Simulation summary

Ba4LiAg3Cu4As8 (I-42m) was studied in MS0 (remark: doubtful: it includes the strain energy of another functional's geometry), where its energy of mixing from BaAgCuAs2 and BaLiCuAs2 in the P4/nmm structure equals -7.802 meV/atom.